Relaxed structures from a DFT study of an O vacancy near the interface of monoclinic ZrO2(001) on amorphous SiO2

They can include metastable forms and reference structures, such as a clean host or a free molecule. Learned potentials proposed many of the starting structures, and made any amorphous part.

A periodic cell (O355Si78Zr100), relaxed in HSE06:
533
Lattice="11.6852 11.6515 0 -11.4247 11.6515 0 0 0 26.6745" pbc="T T T"
O -0.943 1.846 0.147
O 0.551 4.125 0.081
O 2.88 8.708 0.064
O -3.536 8.909 0.119
O 8.025 8.899 0.12
O -8.059 11.425 0.111
O 3.497 11.422 0.097
O -0.819 13.479 0.137
O 0.672 15.766 0.094
O 3.026 20.363 0.133
O 1.166 6.817 0.188
O 1.319 18.459 0.245
O -5.186 15.844 0.353
O 6.371 15.837 0.361
O 0.598 9.385 0.479
O -8.616 13.956 0.538
O 2.941 13.952 0.544
O 0.73 21.036 0.535
O -1.822 5.355 0.551
O -3.903 11.925 0.643
O -1.687 17.004 0.56
Zr -5.793 11.493 0.679
Zr 5.767 11.493 0.674
O 7.653 11.933 0.65
O -6.085 7.093 0.825
O 5.453 7.106 0.811
Zr 3.531 6.838 0.996
Zr -1.462 9.084 0.981
Zr 3.68 18.481 1.022
Zr -1.335 20.731 1.006
Zr 0.813 2.258 1.272
Zr -3.714 4.52 1.289
Zr 0.94 13.902 1.268
Zr -3.584 16.17 1.282
Zr -2.228 12.448 1.43
Zr 9.333 12.449 1.439
Zr -6.638 14.876 1.424
Zr 4.917 14.869 1.429
Zr 2.431 10.178 1.546
Zr 0.144 5.651 1.601
Zr -9.116 10.189 1.587
Zr 0.274 17.288 1.623
Zr -4.681 8.059 1.696
Zr 6.866 8.052 1.688
O 3.679 4.936 1.796
O -10.205 11.981 1.82
O 1.348 11.972 1.807
O 3.811 16.581 1.808
O -5.632 9.822 1.914
O 5.927 9.822 1.907
O -3.032 14.361 1.85
O 8.526 14.364 1.857
O -0.813 7.427 2.039
O -0.685 19.071 2.051
O -1.356 10.793 2.412
O 10.202 10.792 2.435
O -5.915 13.128 2.391
O 5.641 13.125 2.393
O -3.752 6.224 2.495
O -3.628 17.875 2.487
O 0.918 3.83 2.574
O -8.241 8.453 2.615
O 3.308 8.462 2.574
O 1.05 15.47 2.583
O -2.852 8.735 2.747
O 8.7 8.734 2.747
O -0.625 1.765 2.786
O 1.747 6.336 2.81
O -7.654 11.053 2.824
O 3.892 11.052 2.807
O -0.495 13.409 2.782
O 1.875 17.976 2.839
O -5.054 15.695 2.871
O 6.503 15.697 2.88
O -1.135 5.175 3.254
O 1.249 9.819 3.269
O -3.225 12.219 3.313
O 8.332 12.221 3.318
O -7.863 14.532 3.261
O 3.695 14.527 3.266
O -1.006 16.82 3.266
O 1.391 21.48 3.301
O -5.614 7.656 3.53
O 5.933 7.656 3.519
Zr 2.658 4.663 3.731
Zr -1.97 7.041 3.747
Zr -11.197 11.665 3.703
Zr 0.362 11.658 3.691
Zr -4.21 13.97 3.738
Zr 7.347 13.971 3.743
Zr 2.792 16.309 3.745
Zr -6.664 9.438 3.789
Zr 4.886 9.443 3.771
Zr -1.841 18.691 3.751
Zr 4.138 12.718 4.049
Zr 1.789 8.02 4.145
Zr -2.809 10.398 4.119
Zr 8.745 10.398 4.123
Zr -7.417 12.726 4.055
Zr -0.603 3.401 4.191
Zr -5.176 5.752 4.21
Zr -0.47 15.042 4.195
Zr -5.05 17.403 4.2
Zr 1.926 19.665 4.165
O 4.372 5.428 4.515
O -4.827 10.112 4.504
O 6.723 10.116 4.495
O -9.463 12.445 4.455
O 2.09 12.439 4.45
O 4.507 17.08 4.525
O -2.612 3.064 4.558
O -0.221 7.612 4.606
O -2.483 14.71 4.553
O -0.092 19.266 4.609
O 1.309 3.68 5.137
O -0.93 10.659 5.067
O 10.623 10.66 5.076
O -5.525 12.994 5.066
O 6.029 12.993 5.065
O 1.442 15.328 5.144
O -3.15 17.643 5.149
O -3.275 5.993 5.158
O -7.885 8.332 5.2
O 3.66 8.335 5.174
O -0.293 1.484 5.387
O 2.102 6.126 5.439
O -2.499 8.451 5.419
O -7.112 10.81 5.394
O 4.437 10.81 5.381
O -0.161 13.133 5.389
O -4.745 15.46 5.433
O 6.813 15.459 5.443
O -2.372 20.103 5.414
O 2.238 17.776 5.453
O 1.375 9.071 5.933
O -7.802 13.732 5.936
O 3.754 13.727 5.937
O -0.972 4.442 5.994
O -3.2 11.413 5.955
O 8.352 11.414 5.956
O -0.842 16.085 5.995
O 1.509 20.711 5.951
O -5.544 6.662 6.095
O 6.005 6.664 6.082
Zr 1.613 1.754 6.335
Zr -5.205 11.049 6.343
Zr 6.345 11.053 6.335
Zr 1.745 13.401 6.336
Zr -2.999 4.093 6.404
Zr 3.965 6.41 6.414
Zr -0.601 8.688 6.392
Zr -2.869 15.74 6.395
Zr 4.1 18.062 6.427
Zr -0.473 20.339 6.392
Zr -1.441 12.075 6.744
Zr 10.112 12.079 6.744
Zr -6.066 14.429 6.748
Zr 0.782 5.113 6.821
Zr -3.785 7.411 6.835
Zr -8.416 9.74 6.785
Zr 3.134 9.74 6.771
Zr 5.487 14.427 6.751
Zr 0.913 16.758 6.824
Zr -3.66 19.062 6.822
O 6.793 9.205 7.144
O -9.38 11.546 7.087
O 2.174 11.545 7.088
O 4.415 4.581 7.184
O -4.757 9.204 7.157
O -2.361 13.915 7.188
O 9.198 13.922 7.194
O 4.549 16.23 7.192
O -0.127 6.922 7.288
O -0.002 18.565 7.282
O -0.594 10.375 7.678
O -5.179 12.723 7.693
O 6.377 12.724 7.692
O -0.468 22.029 7.675
O 1.654 3.401 7.752
O -2.917 5.716 7.826
O -7.525 8.036 7.81
O 4.026 8.04 7.79
O 1.787 15.046 7.756
O -2.792 17.367 7.806
O 0.122 1.299 8.004
O -6.708 10.6 7.983
O 4.844 10.604 7.971
O 0.253 12.943 8.01
O -4.327 15.303 8.038
O 2.484 5.966 8.075
O -2.104 8.258 8.093
O 7.231 15.307 8.053
O 2.616 17.614 8.083
O -1.975 19.908 8.083
O 2.013 9.38 8.532
O 2.15 21.035 8.543
O -2.542 11.737 8.556
O 9.017 11.746 8.557
O -7.12 14.11 8.576
O 4.436 14.109 8.579
O -0.319 4.753 8.669
O -4.837 7.096 8.737
O 6.714 7.096 8.721
O -0.188 16.399 8.665
Zr -10.447 11.214 8.93
Zr 1.108 11.209 8.936
Zr 3.35 4.251 9.018
Zr -5.829 8.885 8.999
Zr 5.723 8.887 8.983
Zr -3.44 13.545 8.954
Zr 8.122 13.556 8.963
Zr 3.485 15.902 9.024
Zr -1.23 6.58 9.137
Zr -1.103 18.224 9.124
Zr -6.687 12.265 9.322
Zr 4.874 12.265 9.317
Zr 0.157 2.933 9.424
Zr -2.101 9.929 9.402
Zr 9.453 9.931 9.386
Zr 0.29 14.579 9.423
Zr -4.387 5.26 9.491
Zr 2.511 7.629 9.484
Zr -4.262 16.909 9.469
Zr 2.646 19.28 9.491
O -8.692 11.905 9.715
O 2.866 11.903 9.713
O -4.091 9.605 9.795
O 7.461 9.608 9.777
O -1.705 14.093 9.941
O -6.277 16.587 9.907
O 5.284 16.587 9.92
O -1.833 2.457 9.954
O 0.542 7.168 9.976
O 0.67 18.822 9.963
O -0.223 10.233 10.249
O -0.095 21.885 10.232
O -4.796 12.511 10.295
O 6.763 12.52 10.292
O 2.024 3.216 10.35
O -7.111 7.811 10.435
O 4.441 7.815 10.417
O 2.157 14.864 10.351
O -2.406 17.072 10.441
O -2.531 5.439 10.483
O 0.482 1 10.612
O -6.356 10.307 10.574
O 5.199 10.312 10.559
O 0.616 12.648 10.629
O -4.02 14.969 10.575
O 7.544 14.979 10.594
O 2.867 5.645 10.671
O 3 17.29 10.675
O -1.766 7.978 10.8
O -1.639 19.615 10.792
O 2.124 8.931 11.138
O -7.075 13.29 11.107
O 4.485 13.286 11.108
O 2.254 20.577 11.146
O -2.52 11.055 11.193
O 9.036 11.051 11.179
O -0.215 3.923 11.312
O -0.091 15.563 11.301
O -4.801 6.194 11.604
Zr -9.084 12.871 11.586
Zr 2.48 12.868 11.583
Zr -2.141 15.313 11.643
O -4.668 17.845 11.576
Zr -2.257 3.678 11.676
Zr 4.754 5.976 11.665
Zr -4.43 10.547 11.674
Zr 7.125 10.546 11.658
Zr 4.883 17.625 11.68
Zr 0.117 8.335 11.773
Zr -5.253 13.878 11.829
Zr 6.31 13.88 11.834
Zr 0.243 19.974 11.761
Zr -7.685 9.55 11.941
Zr 3.872 9.554 11.928
Zr -0.724 11.639 11.908
Zr 10.83 11.638 11.883
Zr 1.572 4.641 12.078
Zr 1.699 16.282 12.072
O 7.602 8.843 12.433
O -8.508 11.238 12.384
O 3.03 11.233 12.389
Zr -3.07 7.108 12.482
O -3.944 8.843 12.452
O -6.388 15.529 12.536
O 5.166 15.524 12.548
Zr -2.949 18.755 12.461
O 1.485 6.956 12.622
O 1.604 18.585 12.598
O -0.349 21.571 12.731
O -0.491 9.92 12.761
O 2.568 2.925 12.907
O 7.379 12.348 12.929
O -4.189 12.354 12.943
O -1.746 13.306 12.906
O 9.823 13.306 12.888
O 2.698 14.565 12.907
O -7.547 7.788 13.049
O 4.03 7.794 13.03
O -6.058 10.62 13.148
O 5.495 10.619 13.126
O 7.802 14.75 13.101
O -3.76 14.759 13.085
O -1.99 16.633 13.146
O -2.083 4.951 13.228
O -0.979 7.114 13.242
O -10.749 12.267 13.226
O -0.857 18.773 13.249
O 3.324 5.463 13.299
O 0.771 12.252 13.276
O 3.438 17.105 13.309
Si 2.753 6.951 13.62
Si -7.394 14.781 13.592
Si 4.159 14.766 13.595
Si 2.856 18.592 13.618
O 0.506 4.842 13.7
O -6.648 13.264 13.654
O 4.918 13.254 13.654
Si -3.153 13.39 13.715
Si 8.42 13.374 13.706
O 0.607 16.486 13.68
Si -0.84 5.646 14.031
Si -0.749 17.278 13.986
O 1.585 9.863 14.333
Si -6.389 11.721 14.288
Si 5.18 11.709 14.28
O 1.707 21.515 14.304
O -3.276 18.654 14.445
O -3.377 7.006 14.469
Si -10.75 11.325 14.528
Si 0.804 11.316 14.58
O 2.36 7.452 15.11
O 10.857 11.05 15.12
O -7.637 11.15 15.101
O 3.939 11.139 15.103
O 4.083 15.22 15.098
O -7.456 15.253 15.09
O 2.419 19.096 15.096
O -0.662 11.009 15.253
O 8.336 13.343 15.331
O -3.264 13.388 15.34
O 6.273 11.908 15.438
O -5.318 11.943 15.464
Si 1.663 8.833 15.597
O -0.911 17.059 15.585
Si 1.746 20.491 15.575
O -0.894 5.537 15.656
O 9.055 9.142 15.684
O -2.449 9.105 15.774
O -9.94 11.982 15.788
O 1.649 11.999 15.803
Si -3.23 7.677 15.916
Si -3.11 19.348 15.877
O 0.212 20.353 16.043
O 0.138 8.633 16.064
Si -0.977 21.471 16.103
Si -1.045 9.748 16.21
Si -8.649 11.165 16.341
Si 7.03 13.037 16.294
Si -4.56 13.074 16.317
Si 2.937 11.179 16.351
O -4.693 7.9 16.54
O 6.863 7.883 16.54
O 6.136 14.387 16.521
O -5.466 14.417 16.579
Si 4.744 15.24 16.558
Si -6.878 15.25 16.584
O -9.057 9.624 16.694
O 2.526 9.641 16.717
O 4.896 16.807 16.902
O 4.596 5.162 16.975
O -2.477 6.827 17.098
Si -1.06 17.506 17.129
O -2.294 18.542 17.051
Si -1.162 5.901 17.213
O -8 14.543 17.494
O 3.642 14.585 17.529
O 10.349 10.389 17.594
O -8.035 11.899 17.625
O 3.572 11.935 17.615
O 0.303 18.222 17.625
O -6.916 7.736 17.73
O 4.631 7.75 17.741
O -1.1 10.198 17.748
O 7.357 12.396 17.741
O -4.203 12.414 17.75
O 0.077 6.713 17.883
Si -5.414 8.362 17.892
Si 6.139 8.354 17.888
O 6.364 9.945 17.973
O -5.173 9.951 17.99
Si 4.354 17.841 18.032
Si 4.151 6.238 18.107
O 2.771 17.723 18.249
O -1.371 4.654 18.276
O -1.296 16.331 18.263
O 2.58 6.27 18.433
Si -8.38 13.279 18.405
Si 3.22 13.309 18.405
O 1.649 13.313 18.741
O 1.482 1.63 18.773
Si -4.458 11.169 18.785
Si 7.081 11.155 18.775
Si 1.324 18.065 18.86
Si 1.125 6.487 19.094
Si 10.132 10.663 19.156
O -4.869 7.742 19.301
O 6.694 7.742 19.296
Si -1.387 10.648 19.262
O 4.975 5.743 19.403
O -3.004 10.802 19.426
O 8.528 10.769 19.416
O 5.125 17.368 19.366
O -0.601 12.033 19.516
O 10.916 12.012 19.546
O -7.429 13.36 19.691
O 4.137 13.369 19.716
Si -0.624 16.036 19.742
O 1.403 19.425 19.709
Si -0.748 4.354 19.774
O 0.758 16.883 19.808
Si 0.369 1.429 19.934
O 0.653 5.158 19.885
O -5.531 11.506 19.947
O 6.016 11.499 19.94
Si 0.534 13.11 19.902
O -0.264 14.498 20.036
O -0.614 21.122 20.024
O -0.433 2.811 20.082
Si -5.384 6.475 20.159
Si 6.179 6.485 20.169
O 1.103 7.704 20.155
O -0.775 9.564 20.318
O -4.148 5.483 20.399
O -4.016 17.132 20.392
O -9.743 10.181 20.52
O 1.834 10.158 20.616
Si 0.834 20.639 20.58
Si -6.591 12.445 20.717
Si 4.983 12.452 20.73
Si 0.659 9.049 20.935
O -1.734 4.831 20.972
O -1.599 16.476 20.961
O 1.343 12.642 21.247
O -10.248 12.608 21.28
Si -3.191 5.019 21.612
O -6.048 6.867 21.593
O 5.542 6.884 21.614
Si -9.337 11.296 21.638
O -7.737 11.628 21.565
O 3.844 11.653 21.6
O -5.635 13.42 21.564
O 5.966 13.417 21.559
Si -3.058 16.656 21.602
Si 2.241 11.339 21.669
O -6.155 15.914 22.098
O 5.387 15.9 22.097
O 0.678 20.21 22.14
O -3.655 15.239 22.188
O 7.9 15.261 22.212
Si -5.166 14.678 22.435
Si 6.395 14.681 22.442
Si 5.099 5.761 22.693
O -3.196 6.203 22.747
Si 5.213 17.402 22.685
O -3.069 17.827 22.749
O -9.782 10.662 23.085
O 1.763 10.745 23.127
O 3.602 5.882 23.226
O 3.724 17.526 23.24
Si 0.755 9.434 23.357
Si 0.914 21.061 23.495
O -0.692 9.893 23.935
O -5.482 5.9 23.954
O -5.348 14.137 23.96
O 6.205 14.138 23.964
O -5.349 17.553 23.973
Si -4.073 6.651 24.055
Si -3.933 18.295 24.057
O -0.504 21.574 24.053
O -4.325 8.223 24.316
O 7.247 8.219 24.31
O 1.73 4.702 24.436
O -1.168 12.336 24.413
O 10.364 12.356 24.44
O -0.205 2.997 24.514
O -3.168 10.48 24.548
O -0.083 14.646 24.52
O 1.87 16.336 24.466
O 1.307 8.482 24.581
O 8.408 10.471 24.564
Si 3.242 5.19 24.654
O -7.866 13.097 24.677
O 3.688 13.113 24.675
Si 3.376 16.846 24.677
O 1.493 20.129 24.682
O -0.74 5.523 24.838
Si -1.633 10.835 24.84
Si 9.926 10.856 24.892
O -0.597 17.178 24.853
Si -6.589 14.096 24.975
Si 4.968 14.103 24.983
O -7.25 15.56 25.012
O 4.32 15.572 25.038
Si 0.351 4.381 25.148
Si 0.481 16.024 25.159
Si -0.347 1.621 25.303
Si -4.171 9.479 25.349
Si -0.217 13.259 25.294
O -3.308 6.066 25.36
Si 7.394 9.47 25.35
O -3.165 17.722 25.367
Si -1.773 6.248 25.847
O 3.459 6.215 25.827
O -5.5 10.277 25.776
O 6.066 10.272 25.773
O -10.271 12.726 25.751
O 1.287 12.734 25.754
O 3.592 17.879 25.844
Si -1.63 17.903 25.859
O -1.335 7.763 26.077
Si -8.637 12.753 26.065
Si 2.92 12.756 26.062
O -1.187 19.414 26.099
Si 1.381 8.294 26.198
Si 1.529 19.94 26.283
O -6.156 13.509 26.44
O 5.399 13.505 26.443
O -1.487 10.816 26.46
O 10.059 10.843 26.511
